Crystal & Space group & Functional & Minimum Zr–neighbor distance d$_{min}$ [angstrom] \\
\hline
ordered Hf$_{0.5}$Zr$_{0.5}$O$_{2}$ & P2$_{1}$ & PBE & 2.061 \\